## MoSeTe (space group Cm), 2D sheet, 2 layers thick
vdW-DF results
remark: doubtful
ionization energy: 4.84 eV

## Nb2O5 (niobium oxide) (space group Pmmn), (010)-oriented surface, 19.5-Å-thick slab
r2SCAN meta-GGA results
computed band gap: 1.61 eV
experiment: Nb2O5 (phase not stated): band gap 3.4 eV (n-type)

## HfO2 (hafnium oxide) (space group P4_2/nmc), (100)-oriented surface, 5.4-Å-thick slab
DFT (PBEsol) results
remark: doubtful: it includes the strain energy of another functional's geometry
surface energy: 1.92 J/m2

## (0001)-oriented dhcp Co surface, 13.9-Å-thick slab
DFT (PBE) results
density of states within about 0.2 eV of the Fermi level: 0.845 states/eV per atom
spin polarisation near the Fermi level: -62.41 %
largest spin moment on one atom: 1.723 μB

## (010)-oriented ordered NaAuTe0.5Se0.5 surface (space group Amm2), 4.7-Å-thick slab
DFT (PBE) results
mean distance to the nearest neighbour: 2.677 Å
distance between the film's outermost nuclei: 3.481 Å
shortest distance between two atoms: 2.449 Å

## Mg3P2 (magnesium phosphide) (space group P-3m1), (11-20)-oriented surface, 6.2-Å-thick slab
r2SCAN meta-GGA results
remark: doubtful: it includes the strain energy of another functional's geometry
surface energy: 1.01 J/m2

## intermetallic Au3In (space group I4/mmm)
DFT (PBE) results
density of states within about 0.2 eV of the Fermi level: 0.302 states/eV per atom
mean Fermi velocity: 10.80 10⁵ m/s

## ordered PbS0.8Se0.2 (space group Immm)
DFT (PBEsol) results
computed band gap: 0.17 eV

## ZnBi (space group Pbca)
DFT (PBE) results
lattice constant a: 6.507 Å
lattice constant b: 8.089 Å
lattice constant c: 8.457 Å
density: 8.187 g/cm³
mean distance to the nearest neighbour: 2.741 Å
shortest distance between two atoms: 2.701 Å

## trigonal Te (space group P3121)
DFT (PBEsol) results
remark: doubtful: the k-mesh, or the interpolation on it, may be too coarse
lattice constant a: 4.387 Å
lattice constant c: 5.911 Å
experiment: a = 4.456, c = 5.927 Å (A8, 298 K)

## LaNiSi2 (lanthanum nickel silicide) (space group Cmcm), (001)-oriented surface, 8.2-Å-thick slab
DFT (PBE) results
density of states within about 0.2 eV of the Fermi level: 0.622 states/eV per atom

## NbWTe4 (niobium tungsten telluride) (space group Cm), 2D sheet, 2 layers thick
DFT (PBE) results
density of states within about 0.2 eV of the Fermi level: 0.534 states/eV per atom